splitting of chemisorbed Ru(OH) into a ruthenium adatom and adsorbed OH on Ru(101̄1) | RPBE//rev-vdW-DF2 (remark: this method puts whole depositions too far uphill) | reaction energy relative to isolated adsorbed species, without coadsorbate interactions 0.48 eV